Formula & Symmetry & Case & Method & Calculated energy gap [eV] \\
\hline
Na$_2$LaBiS$_4$ & P2/m, no. 10 & +1.5% strain along the [100] axis, no transverse cell relaxation & optB86b-vdW & 1.9 \\